Fe2Co3 (space group I4/mmm) by DFT-r2SCAN -> net magnetic moment 2.27 μB per atom
AuBiAs (space group P213) by DFT-r2SCAN -> net magnetic moment 0.00 μB per atom
Ir16SnSi15 (space group Cm) by DFT-r2SCAN -> net magnetic moment 0.00 μB per atom
Dy3U2Ru4 (space group C2/m) by DFT-r2SCAN (remark: 4f moments left out) -> net magnetic moment 0.00 μB per atom